[PBEsol (partly with r2SCAN force constants) + T-matrix and Boltzmann transport] wurtzite AlN (P63mc), As on Al's site, charge -1, 1 unpaired electron, no free-carrier scattering, 1e20 defects/cm³, averaged over directions (remark: the same calculation in r2SCAN missed its lab check on dopants that give free carriers; the defect's scattering is probably a little low; leaves out scattering by the defect's spin or reorientation; from a small supercell, whose images affect the defect strongly): 300 K lattice thermal conductivity with phonon MFPs boundary-limited to 20 nm = 24.7 W/m-K, 300 K lattice thermal conductivity with phonon MFPs boundary-limited to 100 nm = 44.0 W/m-K, 300 K lattice thermal conductivity with phonon MFPs boundary-limited to 1000 nm = 61.6 W/m-K
[r2SCAN+rVV10] bare Mo(110) surface, band of the antisymmetric C-H stretch of CH2 bonded to C and three Mo (one mode per cell) at the reacting site after the step ZnEt2 → ZnEt* + Et*, supercell cross-section 1.1 nm² (remark: the product may have lower forms): mean length of the bonds involved in the stretch = 1.126 Å, longitudinal Cartesian force constant between the bonded atoms = 22.3 eV/Å²
[rev-vdW-DF2] MoOCl adsorbate on the silicon-terminated (110) face of Mo3Si already covered by 14.8 additional silicon atoms per square nanometer, cell cross-section 1.35 nm^2 (remark: an adsorbed state may be short-lived; the layer has a lower arrangement that the search missed): d_min(Mo–Si), adsorbate Mo to surface Si = 2.44 Å, minimum Mo-Mo bond length between adsorbate and surface = 3.25 Å, d_min(O–Si), adsorbate O to surface Si = 1.62 Å, Mo-Cl bond length of the adsorbed species = 2.34 Å, Mo-O bond length of the adsorbed species = 2.13 Å
[HSE06 on r2SCAN geometries] amorphous oxide of Ga and Zn in the atomic ratio 2:1, O atom (bonded to 2 Ga and 2 Zn; 2.91 Å from the defect) (the lower in coupling of 2 such) at an O vacancy holding one H (charge +1; as H on metal; the missing O was bonded to 3 Ga; nearest metals Ga at 1.6 Å, Ga at 2.7 Å, Ga at 3.2 Å, Ga at 3.4 Å and Zn at 3.4 Å) (remark: such values missed their lab check; a learned potential made the glass): ¹⁷O quadrupolar coupling constant C_Q = -4.11 MHz